an index that was given by hand run on Y3CBi (Pm-3m), gap: HSE06, wavelength: 193, period: 100, width: 30, height: 150 (remark: with an index that was given by hand) finished: 193 nm extinction ratio as a wire-grid polarizer = 9.2 dB, optical transmission through the wire-grid polarizer (WGP) at 193 nm = 24 %, 193 nm refractive index (RI) of the film = 0.96, imaginary part of the film's refractive index at 193 nm = 1.71
Meep, on r2SCAN run on CoIn₂Ga₆ (Fm3̄m) finished: 193 nm extinction ratio as a wire-grid polarizer = 4.4 dB, optical transmission through the wire-grid polarizer (WGP) at 193 nm = 27 %
Meep, on r2SCAN run on Ag₂Mg₂F₇ (Fd3̄m) finished: 193 nm extinction ratio as a wire-grid polarizer = 2.7 dB, optical transmission through the wire-grid polarizer (WGP) at 193 nm = 71 %
Meep, on r2SCAN run on Sc₄Zn₃Al (R3̄m) finished: 193 nm extinction ratio as a wire-grid polarizer = 19.7 dB, optical transmission through the wire-grid polarizer (WGP) at 193 nm = 37 %
Meep, on r2SCAN with the gap of HSE06 run on Na₅Gd₄Si₄O₁₆F (I4̄) finished: 193 nm extinction ratio as a wire-grid polarizer = 0.4 dB, optical transmission through the wire-grid polarizer (WGP) at 193 nm = 93 %
Meep, on r2SCAN run on Ba₂MnZn₂As₂O₂ (I4/mmm) finished: 193 nm extinction ratio as a wire-grid polarizer = 16.1 dB, optical transmission through the wire-grid polarizer (WGP) at 193 nm = 28 %
Meep, on r2SCAN+rVV10 run on SbTeS₃ (P2₁/m) finished: 193 nm extinction ratio as a wire-grid polarizer = 14.6 dB, optical transmission through the wire-grid polarizer (WGP) at 193 nm = 26 %
Meep, on r2SCAN run on ThNiAg (Cmcm) finished: 193 nm extinction ratio as a wire-grid polarizer = 14.9 dB, optical transmission through the wire-grid polarizer (WGP) at 193 nm = 27 %
Meep, on r2SCAN with the gap of HSE06 run on PbHfS3 (Pnma) finished: 193 nm extinction ratio as a wire-grid polarizer = 24.7 dB, optical transmission through the wire-grid polarizer (WGP) at 193 nm = 29 %
Meep, on r2SCAN+rVV10 run on CaAc₂Ge₂ (P4/mbm) finished: 193 nm extinction ratio as a wire-grid polarizer = 12.3 dB, optical transmission through the wire-grid polarizer (WGP) at 193 nm = 26 %
Meep, on r2SCAN+U with the gap of HSE06 run on MnAsO₄·H₂O (C2/c) finished: 193 nm extinction ratio as a wire-grid polarizer = 8.5 dB, optical transmission through the wire-grid polarizer (WGP) at 193 nm = 60 %
Meep, on r2SCAN run on Ca₂Ga₇Ge (P4̄m2) finished: 193 nm extinction ratio as a wire-grid polarizer = 9.5 dB, optical transmission through the wire-grid polarizer (WGP) at 193 nm = 29 %
Meep, on r2SCAN+rVV10 run on Sc₄GeTe₃ (Pm3̄m) finished: 193 nm extinction ratio as a wire-grid polarizer = 25.5 dB, optical transmission through the wire-grid polarizer (WGP) at 193 nm = 28 %
Meep, on r2SCAN run on V₆AlSn (Pm3̄) finished: 193 nm extinction ratio as a wire-grid polarizer = 19.9 dB, optical transmission through the wire-grid polarizer (WGP) at 193 nm = 28 %
Meep, on r2SCAN+rVV10 run on Ba₂NiGa (Amm2) finished: 193 nm extinction ratio as a wire-grid polarizer = 6.2 dB, optical transmission through the wire-grid polarizer (WGP) at 193 nm = 19 %
Meep, on r2SCAN with the gap of HSE06 run on Y₃CoO₆ (Cmc2₁) finished: 193 nm extinction ratio as a wire-grid polarizer = 13.1 dB, optical transmission through the wire-grid polarizer (WGP) at 193 nm = 48 %